Computed values

HSE03 run on Ir7Rh3 (space group C2/m), (010) surface, 5.7 Å film (remark: doubtful: it includes the strain energy of another functional's geometry) finished: γ_surf = 3.1 J/m^2
DFT-LDA run on tetragonal Zr2AuGe2(100) slab (space group #127), film thickness 13.6 Å finished: γ_surf = 1.9 J/m^2